Simulation summary

According to PBEsol+D3(BJ), a neutral As-on-Ga antisite (site 3 of 3) in GaAlAs2 (space group Cm) (36-atom cell) has a calculated gap between filled and empty levels of 0.184 eV.